Calculated properties

[HSE] H4SnNI3 [R3]: electron effective mass m* = 0.50 m0
[EV93] Ga4ZnAs4S [R3m]: electron effective mass m* = 0.08 m0
[r²SCAN] Zn3Be3Se4Te2 [P3m1]: electron effective mass m* = 0.20 m0
[HSE] CsNa2SbSe4 [I-42m], -0.8% uniaxial strain along [100]: electron effective mass m* = 0.79 m0
[GGA-PBEsol] AlGaS2Te [P43]: electron effective mass m* = 0.44 m0
[GGA-PBEsol] HfGeSi2O8 [P3], under biaxial strain of +0.8% in the (0001) plane: electron effective mass m* = 0.66 m0
[AM05] hafnium germanate [I-4m2]: electron effective mass m* = 0.53 m0
[GGA-PBEsol] NbTaAl2O8 [Cm]: electron effective mass m* = 1.42 m0
[SCC-DFTB+LJ (tight binding)] C18H12N4 [P-1], under 1.5 GPa pressure (remark: doubtful): electron effective mass m* = 3.33 m0
[r2SCAN+D3(BJ)-ATM] C12H12N2Te2 [P-1], under 1.5 GPa pressure: electron effective mass m* = 1.03 m0
[HSE] wurtzite-kesterite ZnAg2SiS4: electron effective mass m* = 0.23 m0
[HSE] SrBaNa2B2O6 [Cm]: electron effective mass m* = 0.51 m0
[GLLB-SC] thiophosphoryl fluoride [Pmn21], under 8 GPa pressure (remark: doubtful): electron effective mass m* = 0.85 m0
[GGA-PBEsol] PbAg2GeS3Se [P21]: electron effective mass m* = 0.44 m0
[HLE17] NaKRb4Sb2 [P-6m2]: electron effective mass m* = 0.20 m0
[r2SCAN+rVV10] C5H4N2O2 [P21/m] (remark: doubtful): electron effective mass m* = 2.98 m0
[rev-vdW-DF2] Ga7InSe7S [P3m1]: electron effective mass m* = 0.10 m0
[HSE] Al2GeSe [I-42d]: electron effective mass m* = 0.33 m0
[GFN1-xTB (tight binding)] B6NP5 [Pmm2], (001) biaxial strain, ε∥ = +3%, ε⊥ = 0 (remark: doubtful): electron effective mass m* = 0.55 m0
[r2SCAN+rVV10] CH8N4O4Te [P-1], under biaxial strain of -2% in the (100) plane: electron effective mass m* = 0.92 m0
[r²SCAN] AgBSe2 [C2/c]: electron effective mass m* = 0.43 m0
[mTASK] C6H14N8NiO2 [P21/c]: electron effective mass m* = 2.04 m0
[r2SCAN+rVV10] Li4BaAs2 [R-3m], in the BaLi4Sb2 lattice: electron effective mass m* = 0.45 m0
[GGA-PBEsol] calcium thiogallate [I422]: electron effective mass m* = 0.36 m0
[r²SCAN] alpha-B2O3 [P3121], +3% uniaxial strain along [0001]: electron effective mass m* = 1.55 m0
[PBEsol+SOC] Ga3AlPAs3 [P3m1], +2% biaxial strain in the (10-10) plane: electron effective mass m* = 0.05 m0
[r2SCAN+rVV10] CrCs2F4 [I4/mmm] (remark: not the ground state; doubtful): electron effective mass m* = 2.93 m0
[HSE06+D3] C20H16Br2 [P-1]: electron effective mass m* = 1.57 m0
[r²SCAN] gamma-magnesium orthogermanate: electron effective mass m* = 0.35 m0
[GGA-PBEsol] wurtzite aluminum nitride [P63mc], [11-20]–[1-100] shear strain: +1.12%: electron effective mass m* = 0.29 m0
[r²SCAN] AlYCO [R-3m]: electron effective mass m* = 0.39 m0
[BEEF-vdW] SnCsH [P21/m]: electron effective mass m* = 0.17 m0